According to r²SCAN+rVV10, Cs2TlVSe4 (space group No. 70) has an enthalpy of formation of -1.1 eV atom⁻¹.
According to r2SCAN, Cs2CaGeCl6 (space group No. 225) has a V/N of 31 Å³/atom.